First-principles data

* Ag3In2GaS6 (#12): hybrid DFT (HSE06) (remark: doubtful: it includes the strain energy of another functional's geometry) energy of mixing from AgGaS2 and AgInS2 in the R-3m structure 8.219 meV/atom